Computed values

| Compound | Symmetry | System | Theory | Remark | Highest phonon wavenumber at q = 0 (without LO–TO splitting) [cm⁻¹] |
|---|---|---|---|---|---|
| Rh4NiPtAl6 | C2/m, no. 12 | - | PBEsol | without LO-TO splitting | 357 |
| LiNbRuPb | F-43m | - | GAM | without LO-TO splitting | 425 |
| Zr4C2AsSe | P-6m2, no. 187 | - | PET-MAD-S 1.6 (machine-learned potential) | without LO-TO splitting | 506 |
| MgZn3Se4 | P-4m2 | - | PET-OMat-S (machine-learned potential) | without LO-TO splitting | 319 |
| C2As2F12N2Te4 | P21/c | at 8 GPa | r2SCAN+D3(BJ) | without LO-TO splitting | 2378 |
| Rb5CuAs2 | R-3m, no. 166 | - | MACE-MPA-0 (machine-learned potential) | without LO-TO splitting | 251 |
| PdNiCuSn | Pmmm, no. 47 | applied [001]–[010] shear of +3.6% | PBEsol | without LO-TO splitting | 232 |
| NbNi2Al | P4/mmm, no. 123 | - | PBEsol | without LO-TO splitting | 327 |
| PoSe2 | R-3m, no. 166 | - | LDA | without LO-TO splitting | 202 |
| ScNi2 | Fd-3m | at 5 GPa | PBEsol | without LO-TO splitting | 362 |
| ZrSn2O6 | P-31m, no. 162 | - | MACE-MPA-0 (machine-learned potential) | without LO-TO splitting | 670 |
| ScAg5As | P4/mmm, no. 123 | - | HSE06 | without LO-TO splitting | 201 |
| B4P3Bi | Amm2 | - | GFN1-xTB (tight binding) | without LO-TO splitting | 780 |
| Ni9ZnIn2 | P4/mmm, no. 123 | - | PET-OMat-S (machine-learned potential) | without LO-TO splitting | 260 |
| Hf2Al2C3 | C2/m | - | MACE-MPA-0 (machine-learned potential) | without LO-TO splitting | 691 |
| BaSr2ZnTe4 | P2/m | - | MACE-MPA-0 (machine-learned potential) | without LO-TO splitting | 153 |